With GAM, we obtain for CaTlO6Br (P312, No. 149) (remark: doubtful) a mean electronic relative permittivity of 4.503 and a long-wavelength refractive index (mean over directions) of 2.122. With SG4, we obtain for CdPbSe2 (Pmc2_1, No. 26) a static dielectric constant of 15. With r2SCAN0, we obtain for AuSiAs (R3m, No. 160) a theoretical band gap of 2.1 eV. With r²SCAN, we obtain for Cu2SnTe3 (Imm2) a lowest optical phonon at the zone centre (negative if imaginary) of 47.74 cm⁻¹. Calculations on BeZnSnPbBi4 (I-4, No. 82) with HSE06 yield a theoretical band gap of 0.0 eV. Calculations on Bi2In2SO5 (P1, No. 1) with MACE-MPA-0 (machine-learned potential) yield a volume of 17 Å³ per atom. With GGA-PBEsol, we obtain for Na3Sr3Zn3Bi2As (Imm2) a transverse speed of sound in a polycrystal of 1.734 km/s and an elastic Debye temperature of 191.6 K. Calculations on MgRh2NiC (P4/mmm, No. 123) (-2.4% biaxial strain in the (110) plane, other dimensions held) with MACE-MPA-0 (machine-learned potential) yield a lowest optical phonon at the zone centre (negative if imaginary) of 80.34 cm⁻¹. With r²SCAN, we obtain for CsBrF2 (Pnnm, No. 58) a lowest optical phonon at the zone centre (negative if imaginary) of 25.17 cm⁻¹, a mean electronic relative permittivity of 2.274 and a long-wavelength refractive index (mean over directions) of 1.508. With PET-OMAD-S (machine-learned potential), we obtain for LuIn6GaN8 (P3m1, No. 156) an elastic constant C44 of 44.66 GPa, a Poisson's ratio (Hill average) of 0.331, a longitudinal speed of sound in a polycrystal of 5.311 km/s, a transverse speed of sound in a polycrystal of 2.667 km/s and an elastic Debye temperature of 360.4 K. Calculations on Ba4SSe3 (P4/mmm, No. 123) with LDA yield a hole mass (harmonic mean over directions) of 0.467 m_e. Calculations on BeZn2Te3 (P3m1, No. 156) (at 1.5 GPa) with HSEsol yield a lowest optical phonon at the zone centre (negative if imaginary) of 40.17 cm⁻¹. With r²SCAN, we obtain for SrRh2Ge2 (I4/mmm, No. 139) a volume of 19 Å³ per atom. Calculations on RbVCl6 (F-43m, No. 216) (on the lattice of KVCl6) with HSE12 yield a theoretical smallest direct gap of 2.404 eV. Calculations on TaNbMo3 (I4mm, No. 107) with LAK yield a volume of 17 Å³ per atom. Calculations on VTa2W3 (P4/mmm, No. 123) with r2SCAN+SOC yield a volume of 16 Å³ per atom.